First-principles data

Task: estimate the transition-state theory on rev-vdW-DF2//r2SCAN+rVV10 result for the reaction O-H* + Hf(MeCp)2Me2 → O-Hf(MeCp)2Me* + CH4 (Hf(MeCp)2Me2 = dimethylbis(methylcyclopentadienyl)hafnium) at a full inhibitor layer of bis(dimethylamino)dimethylsilane (bound by SiMe2(NMe2)2 + H* → SiC4H12N* + C2H7N; 2.1 per nm²), less one molecule per cell, on a-SiO2 slab with 4.1 surface OH per nm² (1.45 nm² cell, gas at 10 Pa) (remark: not checked against measurements; one patch of a glass that a learned potential made; the reference layer relaxed to a lower form; the slab has a lower form; with estimated vibrations).
Answer: lg(r_net / s⁻¹) per site, competing pathways excluded, T = 150 °C -4.5, lg(r_net / s⁻¹) per site, competing pathways excluded, T = 250 °C -4.1 and lg(r_net / s⁻¹) per site, competing pathways excluded, T = 350 °C -3.9